When Zr3W3C5 [Cm] is calculated with optB88-vdW (remark: doubtful: it includes the strain energy of another functional's geometry), the ΔEf is -0.57 eV/atom.
We ran EAM (force field) on MoNi5 [Cmmm] (remark: without LO-TO splitting) and found that its highest phonon wavenumber at q = 0 (without LO–TO splitting) is 310 1/cm.
We ran HSE on BaSrTiSe4 [P21/m] and found that its theoretical widest DOS gap near the Fermi level EF is 2.645 eV and its theoretical E_LUMO − E_HOMO is 2.645 eV.
When neutral Ga on the Ag site (Ga_Ag) in Ag2GaSnSr [I4mm] (25-atom cell, from the pure elements) is calculated with HSE (remark: doubtful: it includes the strain energy of another functional's geometry), the defect formation energy is -0.37 eV.
We ran PET-MAD-S 1.6 (machine-learned potential) on CSe3Ta3 [R-3] (remark: doubtful: it includes the strain energy of another functional's geometry) and found that its ΔEf is -0.81 eV/atom.
We ran GGA-PBEsol on a neutral missing Pt atom (V_Pt) in Cu5MnPt2 [Pbam] (32-atom cell, from the pure elements) and found that its defect formation energy is 2.28 eV.
We ran GGA-PBEsol on a (10-10) slab of NbTa6 [R-3] (10.6 Å film) and found that its theoretical energy band gap is 0.00 eV.
When a (010) slab of Ca2Se4Sn [Pbam] (17.5 Å film) is calculated with PBEsol+D3, the electron affinity χ is 4.68 eV.
We ran r2SCAN+rVV10 on a 2D sheet of nickel(II) selenide [P-3m1] (2 layers) and found that its E_vac − EF is 4.87 eV.
When a neutral Ga vacancy in InGaAl2N4 [Amm2] (32-atom cell) is calculated with r²SCAN, the average outward movement of the atoms coordinating the defect site is 0.281 Å and the largest displacement of a host atom is 0.296 Å.
When a neutral O interstitial in V4Cr3Ru [Pmmm] (32-atom cell, from the pure elements) is calculated with r²SCAN, the defect formation energy is -2.66 eV.
When a (110) slab of Au3Cu [Pmmm] (6.1 Å film) is calculated with r²SCAN, the density of states N(E) averaged over approximately EF ± 0.2 eV is 0.361 states/eV per atom.
We ran BEEF-vdW on a Te-for-S substitution (Te_S) in Pd3S2Sn2 [I2_13] (1 in 8) and found that its density of states N(E) averaged over approximately EF ± 0.4 eV is 0.361 states/eV per atom.
When B6TaW2 [R-3m] is calculated with GGA-PBEsol, the compression modulus is 324 GPa.
When a Sn-for-P substitution (Sn_P) (site 1 of 4) in As2GaIn3P2 [R3m] (1 in 12) is calculated with GGA-PBEsol (remark: doubtful: it relaxed to a cell whose proportions differ from the given one's by over 8%), the substitutional energy is 1.56 eV.
When As substituting for Ta in Ta2O5 [Cmmm] (1 in 12) is calculated with GGA-PBEsol, the substitutional energy is 6.65 eV.